First-principles data

## CsCrSe2 in R3m
r2SCAN+rVV10 results
net magnetization: 0.75 μ_B/atom

## Ru2CoCuAl4 in P4mm
r2SCAN results
net magnetization: 0.05 μ_B/atom

## EuRu2As2 in I4/mmm, (101) facet, 3.9 Å film
PBEsol results
net magnetization: 1.35 μ_B/atom

## Gd2CuO4 in I4/mmm, (100) facet, 3.9 Å film
r2SCAN results
net magnetization: 2.14 μ_B/atom

## ScVSb, (001)-oriented slab, about 13 Å thick (on the ordered crystal's own axes), with Y for the outermost Sc
PBEsol results
net magnetization: 0.05 μ_B/atom

## Mn2Pd3AgAu5 in Cm
WC results
net magnetization: 0.78 μ_B/atom

## Fe3As in P63/mmc
HSE03 results
net magnetization: 2.18 μ_B/atom

## BaSr2CrF8 in P-1, (110) facet, 10.6 Å film
r2SCAN results
net magnetization: 0.33 μ_B/atom

## MnPt3O8 in R-3m, sheet, 2 layers
r2SCAN results
remark: not the ground state
net magnetization: 0.25 μ_B/atom

## CrMn2Ga in P4/mmm, (110) surface, 8.0 Å film
PBEsol results
remark: doubtful
net magnetization: 0.54 μ_B/atom

## ZrFe2OsB2 in Cmmm
MS-B86bl results
net magnetization: 0.43 μ_B/atom

## CoRhF6 in R-3, (11-20) facet, 12.4 Å film
r2SCAN+rVV10 results
net magnetization: 0.50 μ_B/atom

## UPO4Cl in Cmcm, (001) surface, 7.0 Å film
HSE06 results
net magnetization: 0.29 μ_B/atom

## VTlF2 in R-3m, (11-20) facet, 9.8 Å film
r2SCAN results
net magnetization: 0.76 μ_B/atom

## PuOCl in P4/nmm, (100) facet, 5.9 Å film
r2SCAN results
net magnetization: 1.67 μ_B/atom

## CoSi in Pnma, (100) facet, 10.6 Å film
PBEsol+SOC results
net magnetization: 0.27 μ_B/atom

## double perovskite Ca2ScOsO6, (010) facet, 5.6 Å film
PBEsol results
remark: not the ground state
net magnetization: 0.30 μ_B/atom

## NiAgCu4 in P-3m1, (10-10) facet, 4.5 Å film
HSE06 results
net magnetization: 0.16 μ_B/atom

## VSnS2Se2 in Pm, 2D sheet, 2 layers
rev-vdW-DF2 results
net magnetization: 0.12 μ_B/atom

## Ru2Rh2Co3 in R3m, (11-20) facet, 6.5 Å film
vdW-DF2 results
net magnetization: 0.83 μ_B/atom

## CeCuOTe in P4/nmm, (101) facet, 11.1 Å film
optPBE-vdW results
net magnetization: 0.25 μ_B/atom

## CoPt2 in I4/mmm, (100) facet, 6.7 Å film
vdW-DF-cx results
net magnetization: 0.94 μ_B/atom

## SrMnRhGe2 in I-4m2
HSE06 results
net magnetization: 0.64 μ_B/atom

## GdTlSe2 in R-3m, (11-20) surface, 4.1 Å film
r2SCAN results
net magnetization: 1.75 μ_B/atom